compound & space group & case & theory & result \\
\hline
Au5Ag4In2 & #55 & neutral Au monovacancy (V(Au)) (next to 8 Ag and 4 Au), cell size N_atoms = 44 & r²SCAN & density of states within about 0.4 eV of the Fermi level 0.280 states/eV per atom \\
Cr3As & #223 & neutral interstitial C atom (C(i)), cell size N_atoms = 32 & rev-vdW-DF2 & density of states within about 0.4 eV of the Fermi level 0.948 states/eV per atom \\
Sc4RuInGa2 & #166 & Zr substitutional on Sc (Zr(Sc)) (14-fold site), 1/16 substitution & r²SCAN+SOC & density of states within about 0.4 eV of the Fermi level 0.434 states/eV per atom \\
Zr3Fe2Ir & #123 & Ag substitutional on Ir (Ag(Ir)), 1/4 substitution & r²SCAN & density of states within about 0.4 eV of the Fermi level 0.626 states/eV per atom; spin polarisation near the Fermi level 11.61 %; net spin moment of the cell 4.538 μB; largest spin moment on one atom 1.492 μB \\